At the r2SCAN+rVV10 level, Rb4La3PuSe8 [R-3m, No. 166] shows a mean atoms-in-molecules (AIM) charge on Rb of 0.79 e, a mean atoms-in-molecules (AIM) charge on La of 1.86 e, a mean atoms-in-molecules (AIM) charge on Pu of 1.76 e and a mean atoms-in-molecules (AIM) charge on Se of -1.31 e. At the r2SCAN level, YVMnGe2 [I-4m2] shows a mean atoms-in-molecules (AIM) charge on Y of 1.68 e, a mean atoms-in-molecules (AIM) charge on V of 0.78 e, a mean atoms-in-molecules (AIM) charge on Mn of 0.24 e and a mean atoms-in-molecules (AIM) charge on Ge of -1.35 e.